{"formula": "MnFeS₃", "sg": "P2₁/m", "xc": "MACE-MPA-0 (machine-learned potential)", "bulk modulus [GPa]": 56}
{"formula": "ordered W₀.₅Mo₀.₅Al", "sg": "P4mm", "xc": "DFT (PBEsol)", "bulk modulus [GPa]": 187}
{"formula": "Fr₂Zn₂Te₃", "sg": "C2/m", "xc": "DFT (PBEsol)", "bulk modulus [GPa]": 17}
{"formula": "VTlF₂", "sg": "R-3m", "xc": "CHGNet 0.3.0 (machine-learned potential)", "bulk modulus [GPa]": 23}
{"formula": "HfPd₂P₂", "sg": "P-3m1", "xc": "PET-MAD-S 1.6 (machine-learned potential)", "bulk modulus [GPa]": 150}
{"formula": "Al₈P₅BiAs₂", "sg": "Pm", "xc": "MACE-MPA-0 (machine-learned potential)", "bulk modulus [GPa]": 85}
{"formula": "Hf₅ZrSi₃", "sg": "Amm2", "xc": "DFT (r2SCAN)", "bulk modulus [GPa]": 143}
{"formula": "Pd5Se2", "sg": "C2/c", "xc": "DFT (PBEsol)", "bulk modulus [GPa]": 151}
{"formula": "Pd₈Cu", "sg": "I4/mmm", "xc": "PET-OMat-S (machine-learned potential)", "bulk modulus [GPa]": 158}
{"formula": "RuPt₅", "sg": "P4/mmm", "xc": "DFT (PBEsol)", "bulk modulus [GPa]": 297}
{"formula": "ordered ZnSi₀.₅Ge₀.₅P₁.₅Sb₀.₅", "sg": "P1", "xc": "hybrid DFT (HSE06)", "bulk modulus [GPa]": 76}
{"formula": "MgLaCu₂Ga₂", "sg": "P-3m1", "xc": "MACE-MPA-0 (machine-learned potential)", "bulk modulus [GPa]": 63}
{"formula": "Hf₂CuGe", "sg": "P2₁/m", "xc": "PET-OMat-S (machine-learned potential)", "bulk modulus [GPa]": 131}
{"formula": "ordered AlP₀.₅As₀.₅", "sg": "I-42d", "xc": "MACE-MPA-0 (machine-learned potential)", "bulk modulus [GPa]": 92}
{"formula": "BaSrCa₂Sb₂O", "sg": "I4mm", "xc": "DFT (PBEsol)", "bulk modulus [GPa]": 45}
{"formula": "Ca2Pt2GaSn3", "sg": "Cm", "xc": "DFT (PBEsol)", "bulk modulus [GPa]": 74}